1. Mg on In's site near the interface of amorphous HfO2 on amorphous In2O3, 3.0 Å into the amorphous In2O3 from interface 1: TASK (remark: one site in one model; a metastable level in HSE06; the glass itself may hold the carrier; includes a wider rearrangement of the stack; the same calculation in HSE06 missed its lab check) Et − Ev (+1/0), a-In2O3 1.10 eV